First-principles data

transition-state theory on optB88-vdW//r²SCAN+rVV10 run on clean ruthenium (0001) surface, reaction HfCp(NMe2)3 → Hf(C5H5)(NMe2)2* + NMe2* (HfCp(NMe2)3 = (cyclopentadienyl)tris(dimethylamido)hafnium) at a full inhibitor layer of butyltrihydroxysilane (bound by Si(nBu)(OH)3 → SiC4H11O3* + ½ H2; 5.1 per nm²), less one molecule per cell,, 1.57 nm² periodic slab, gas held at 10 Pa (remark: not checked against measurements; from a constrained structure, not a true saddle; the reference layer relaxed to a lower form; with estimated vibrations) finished: log k (base 10, k in s⁻¹) for the surface reaction from the adsorbed state at 250 °C = -42.6
transition-state theory on optB88-vdW//r²SCAN+rVV10 run on W(110) + (2×1)-O(3-fold hollow) at θ = 1/2, reaction [C6H5N]H* + Ru(EtCp)2 → [C6H5N]Ru(EtCp)* + EtCpH (Ru(EtCp)2 = bis(ethylcyclopentadienyl)ruthenium) at a full inhibitor layer of aniline (bound by aniline → C6H6N* + ½ H2; 3.5 per nm²), 1.70 nm² periodic slab, gas held at 10 Pa (remark: not checked against measurements; from a constrained structure, not a true saddle; with estimated vibrations) finished: log k (base 10, k in s⁻¹) for the surface reaction from the adsorbed state at 250 °C = -38.2
transition-state theory on optB88-vdW//r²SCAN+rVV10 run on amorphous SiO2 surface bearing 4.1 OH groups per nm², reaction O-[C10H23Si]* + Hf(NMe2)4 → O-Hf(NMe2)3* + [C10H23Si]NMe2 (Hf(NMe2)4 = tetrakis(dimethylamido)hafnium) at a full inhibitor layer of (dimethylamino)dimethyl(octyl)silane (bound by SiMe2(nOct)(NMe2) + H* → SiC10H23* + C2H7N; 2.8 per nm²), less one molecule per cell,, 1.45 nm² periodic slab, gas held at 10 Pa (remark: not checked against measurements; a higher saddle may lie on the way; an unconfirmed saddle; one patch of a glass that a learned potential made; the reference layer relaxed to a lower form; the slab has a lower form; with estimated vibrations) finished: log k (base 10, k in s⁻¹) for the surface reaction from the adsorbed state at 250 °C = -15.8
transition-state theory on ωB97M-V//r²SCAN+rVV10 run on β-Si3N4(0001) with 6.0 OH and 6.0 NH per nm², carrying the product of Ru(chd)(CO)3 → Ru(chd)(CO)2* + CO, reaction Ru(chd)(CO)2* + H2 → RuH(CO)2(chd·H)* (and then RuC8H10O2 leaves to the gas), 1.50 nm² cell, gas at 10 Pa (remark: not checked against measurements; a higher saddle may lie on the way; a lower path may exist; an unconfirmed saddle; the adsorbed and transition states count from slightly different forms of the surface; the reference surface relaxed to a lower form; the saddle may be that of another motion; the slab has a lower form; with estimated vibrations) finished: log k (base 10, k in s⁻¹) for the surface reaction from the adsorbed state at 250 °C = 1.8
transition-state theory on optB88-vdW//r²SCAN+rVV10 run on clean copper (111) surface, reaction [C8H18O3P]* + Ru(tmm)(CO)3 → [C8H18O3P]Ru(tmm)(CO)2* + CO (Ru(tmm)(CO)3 = tricarbonyl(trimethylenemethane)ruthenium) at a full inhibitor layer of octylphosphonic acid (bound by OctPO3H2 → PC8H18O3* + ½ H2; 5.4 per nm²), 1.48 nm² periodic slab, gas held at 10 Pa (remark: not checked against measurements; an inhibitor lifts off the surface, over an unknown barrier; from a constrained structure, not a true saddle; with estimated vibrations) finished: log k (base 10, k in s⁻¹) for the surface reaction from the adsorbed state at 250 °C = -50.2
transition-state theory on HSE06-D3(BJ)//r²SCAN+rVV10 run on amorphous Al2O3 surface bearing 7.2 OH groups per nm², reaction O-[C3H9Si]* + InMe3 → O-InMe2* + [C3H9Si]Me (InMe3 = trimethylindium) at a full inhibitor layer of (dimethylamino)trimethylsilane (bound by SiMe3(NMe2) + H* → SiC3H9* + C2H7N; 2.7 per nm²), 1.11 nm² periodic slab, gas held at 10 Pa (remark: not checked against measurements; one patch of a glass that a learned potential made; the slab has a lower form; with estimated vibrations) finished: log k (base 10, k in s⁻¹) for the surface reaction from the adsorbed state at 250 °C = -7.0
transition-state theory on ωB97M-V//r²SCAN+rVV10 run on amorphous HfO2 surface bearing 6.7 OH groups per nm², reaction O-H* + HfCpCl3 → O-Hf(C5H5)Cl2* + HCl (HfCpCl3 = trichloro(cyclopentadienyl)hafnium) at a full inhibitor layer of aniline (bound by aniline + OH* → C6H6N* + H2O; 4.2 per nm²), less one molecule per cell,, 1.19 nm² periodic slab, gas held at 10 Pa (remark: not checked against measurements; from a constrained structure, not a true saddle; one patch of a glass that a learned potential made; the true top may be higher; with estimated vibrations) finished: log k (base 10, k in s⁻¹) for the surface reaction from the adsorbed state at 250 °C = 1.4
transition-state theory on rev-vdW-DF2//r²SCAN+rVV10 run on clean platinum (111) surface, reaction Hf(NMe2)4 → C8H23HfN4* + H* (by C-H scission; Hf(NMe2)4 = tetrakis(dimethylamido)hafnium) at a full inhibitor layer of butylphosphonic acid (bound by BuPO3H2 → PC4H10O3* + ½ H2; 4.8 per nm²), 1.67 nm² periodic slab, gas held at 10 Pa (remark: not checked against measurements; from a constrained structure, not a true saddle; its electronic state is in doubt; other bonds change too; with estimated vibrations) finished: log k (base 10, k in s⁻¹) for the surface reaction from the adsorbed state at 250 °C = -51.2
transition-state theory on ωB97M-V//r²SCAN+rVV10 run on Si0.5Ge0.5(100)-(2×1), with one Cl on each dimer atom, reaction SiH3Cl → SiH3* + Cl* (opening one of the surface's Si-Ge bonds), 1.22 nm² cell, gas at 10 Pa (remark: r2SCAN+rVV10 missed its lab check on sticking probabilities; a lower path may exist; one random arrangement of the alloy; with estimated vibrations) finished: log k (base 10, k in s⁻¹) for the surface reaction from the adsorbed state at 250 °C = -11.9
transition-state theory on rev-vdW-DF2//r²SCAN+rVV10 run on TiN(111), with a full layer of O in the places of the next N, and H on one O in three, reaction Ru(tmm)(CO)3 → Ru(tmm)(CO)2* + CO (Ru(tmm)(CO)3 = tricarbonyl(trimethylenemethane)ruthenium) at a full inhibitor layer of 3-hexyne (bound by hexyne + H* → C6H11*; 3.1 per nm²), 1.62 nm² cell, gas at 10 Pa (remark: not checked against measurements; from a constrained structure, not a true saddle; with estimated vibrations) finished: log k (base 10, k in s⁻¹) for the surface reaction from the adsorbed state at 250 °C = -44.2
transition-state theory on rev-vdW-DF2//r²SCAN+rVV10 run on wz-CoO(0001) with 5.7 bridging OH nm⁻², as a model of the native oxide on cobalt, reaction MoO2Cl2 → MoO2Cl* + Cl* at a full inhibitor layer of 3-hexyne (bound by hexyne + H* → C6H11*; 2.8 per nm²), 1.40 nm² periodic slab, gas held at 10 Pa (remark: not checked against measurements; from a constrained structure, not a true saddle; the top may be a constrained point on the way into the layer; this method nearly closes the oxide's gap; with estimated vibrations) finished: log k (base 10, k in s⁻¹) for the surface reaction from the adsorbed state at 400 °C = 1.3
transition-state theory on optB88-vdW//r²SCAN+rVV10 run on clean molybdenum (110) surface, reaction [C2H5S]* + Mo(CO)6 → [C2H5S]Mo(CO)5* + CO at a full inhibitor layer of ethanethiol (bound by EtSH → C2H5S* + ½ H2; 5.9 per nm²), less one molecule per cell,, 1.54 nm² periodic slab, gas held at 10 Pa (remark: not checked against measurements; from a constrained structure, not a true saddle; with estimated vibrations) finished: log k (base 10, k in s⁻¹) for the surface reaction from the adsorbed state at 250 °C = -0.2, log10 of the reactive sticking probability at 250 °C = -15.2
transition-state theory on HSE06-D3(BJ)//r²SCAN+rVV10 run on hydroxylated h-La2O3(0001) with 10.0 OH nm⁻², reaction O-H* + Hf(NMe2)4 → O-Hf(NMe2)3* + HNMe2 (Hf(NMe2)4 = tetrakis(dimethylamido)hafnium) at a full inhibitor layer of butanethiol (bound by BuSH + OH* → C4H9S* + H2O; 5.8 per nm²), 1.20 nm² periodic slab, gas held at 10 Pa (remark: not checked against measurements; from a constrained structure, not a true saddle; the slab has a lower form; the surface has many forms, and lower ones may exist; with estimated vibrations) finished: log k (base 10, k in s⁻¹) for the surface reaction from the adsorbed state at 250 °C = -92.6
transition-state theory on optB88-vdW//r²SCAN+rVV10 run on clean C54-TiSi2(001), reaction Hf(NMe2)4 → C8H23HfN4* + H* (by C-H scission; Hf(NMe2)4 = tetrakis(dimethylamido)hafnium) at a full inhibitor layer of butanethiol (bound by BuSH → C4H9S* + H*; 5.1 per nm²), 1.57 nm² periodic slab, gas held at 10 Pa (remark: not checked against measurements; a higher saddle may lie on the way; an unconfirmed saddle; the slab has a lower form; with estimated vibrations) finished: log k (base 10, k in s⁻¹) for the surface reaction from the adsorbed state at 250 °C = -22.2, log10 of the reactive sticking probability at 250 °C = -34.9
transition-state theory on optB88-vdW//r²SCAN+rVV10 run on clean CoSi2(111) terminated by a Si-Co-Si trilayer, reaction [C5H14NSi]* + Ru(tmm)(CO)3 → [C5H14NSi]Ru(tmm)(CO)2* + CO (Ru(tmm)(CO)3 = tricarbonyl(trimethylenemethane)ruthenium) at a full inhibitor layer of (dimethylamino)trimethylsilane (bound by SiMe3(NMe2) → SiC5H14N* + H*; 2.7 per nm²), less one molecule per cell,, 1.10 nm² periodic slab, gas held at 10 Pa (remark: not checked against measurements; from a constrained structure, not a true saddle; with estimated vibrations) finished: log k (base 10, k in s⁻¹) for the surface reaction from the adsorbed state at 250 °C = -16.9